First-principles data

Formula & Symmetry & Functional & Result \\
\hline
Fm-3m YSb(100)/R3m KNO3(11-20) & - & r²SCAN+rVV10 & shortest interatomic distance across the interface 2.39 Å; dipole potential step across the interface 1.00 eV \\
triclinic Ba3Ga4O9 & P-1 & r2SCAN meta-GGA & calculated density 5.17 g cm⁻³; energy relative to competing phases -19 meV atom⁻¹; cohesive energy 5.22 eV/atom \\